[transition-state theory on optB88-vdW//r2SCAN+rVV10] a-HfO2 (6.7 OH/nm²), reaction [C6H6N]* + ZnEt2 → Et* + [C6H6N]ZnEt (ZnEt2 = diethylzinc) at a full inhibitor layer of aniline (bound by aniline + OH* → C6H6N* + H2O; 4.2 per nm²), less one molecule per cell,, supercell area 1.19 nm², p_gas = 10 Pa (remark: not checked against measurements; no saddle was found; one patch of a glass that a learned potential made; the products lie above the transition state; with estimated vibrations): common logarithm of the net per-site reaction rate in s⁻¹ at 150 °C, competition from other reactions ignored = -11.2, common logarithm of the net per-site reaction rate in s⁻¹ at 250 °C, competition from other reactions ignored = -8.3, common logarithm of the net per-site reaction rate in s⁻¹ at 350 °C, competition from other reactions ignored = -6.3